First-principles data

1. non-crystalline InGaZnO4 formed by cooling at 3 kelvin per picosecond, Ga atom (bonded to 4 O; 2.85 Å from the defect) at interstitial H (charge -1; as H on metal; nearest metals Ga at 1.6 Å, Zn at 2.0 Å, Ga at 2.7 Å, Ga at 2.8 Å and Zn at 3.0 Å): r2SCAN (remark: such values missed their lab check; a learned potential made the glass; usually not the lowest form at this charge) ⁷¹Ga quadrupolar coupling constant C_Q 24.5 MHz, EFG asymmetry parameter η 0.20